Calculated properties

We ran r2SCAN+rVV10 on Tl2SrCaBr6 (space group R3) and found that its formation energy per atom is -1.77 eV per atom.
When O9 Se3 Zr1 (space group Cc, no. 9) is calculated with r2SCAN + spin-orbit coupling, the valence-band spin splitting Δ_v is 0.00 meV and the spin splitting Δ_CB is 15 meV.
When F3 O1 V1 (space group Cm, no. 8) is calculated with r2SCAN+rVV10, the dE_g/dP is -75.5 meV/GPa, the calculated band gap volume deformation potential is 1.62 eV, the calculated a_V (lowest direct gap) is 1.62 eV and the hydrostatic bulk modulus is 21.4 GPa.
When Zr6IrSn2 (space group P-62m) is calculated with r2SCAN meta-GGA, the rigidity modulus is 54.7 GPa, the E-modulus is 142 GPa, the Poisson's coefficient ν is 0.30, the ρ is 8.18 g cm⁻³, the hydrostatic bulk modulus is 119 GPa and the Ranganathan–Ostoja-Starzewski anisotropy index is 0.50.
We ran r2SCAN meta-GGA on Au3 Bi1 Ca4 (space group I4/mmm, no. 139) and found that its electric field gradient V_zz at Ca is 0.37 ×10²¹ V/m², its η of the EFG at Ca is 0.20, its abs(C_Q) for Ca is 0.370 MHz, its Ca NQR frequency ν_NQR (highest line) is 0.079 MHz, its electric field gradient V_zz at Bi is 13.5 ×10²¹ V/m² and its η of the EFG at Bi is 0.00.
When Co1 S8 Ti4 (space group C2/m, no. 12) is calculated with r2SCAN meta-GGA, the ρλ figure of merit along the worst transport axis is 85.3 ×10⁻¹⁶ Ω m² and the degree of spin polarization of the current is -27 %.
When O7 Si2 Y2 (space group P21/m, no. 11) is calculated with r2SCAN meta-GGA, the yttrium 4d occupation number per atom is 1.1, the band center ε_4d − E_VBM of occupied Y states is -2.64 eV, the silicon 3p occupation number per atom is 0.9, the band center ε_3p − E_VBM of occupied Si states is -3.75 eV, the oxygen 2p occupation number per atom is 5.1 and the band center ε_2p − E_VBM of occupied O states is -2.20 eV.
We ran r2SCAN+rVV10 on Ag1 Br6 Sb1 (space group P42/m, no. 84) and found that its calculated E_g^dir is 0.69 eV and its calculated band gap with SOC is 0.68 eV.